Simulation summary

gas-phase dissociative electron attachment e⁻ + ZnMe(SMe) → ZnMe⁻ + SMe
functional: r2SCAN-D4//ωB97X-D3(BJ)
remark: not checked against measurements
thermochemical threshold at 0 K: 2.57 eV

gas-phase ion-pair formation e⁻ + Ni(CO)2(CNMe) → Ni(CO)2⁺ + CNMe⁻ (as loosely held pieces) + e⁻, CNMe: methyl isocyanide
functional: B2GP-PLYP-D3(BJ)//ωB97X-D3(BJ)
remark: not checked against measurements; the double hybrid and the other functionals disagree
thermochemical threshold at 0 K: 11.10 eV

dissociative attachment of a free electron to As(O)H$_2$ (gas phase, products As(O)H⁻ and H)
functional: PBE0-D3(BJ)//ωB97X-D3(BJ)
remark: not checked against measurements
thermochemical threshold at 0 K: 0.34 eV

gas-phase dissociative electron attachment e⁻ + AlH(NMe2)2 → AlH(NMe2)⁻ + NMe2
functional: B2GP-PLYP-D3(BJ)//ωB97X-D3(BJ)
remark: not checked against measurements
thermochemical threshold at 0 K: 2.97 eV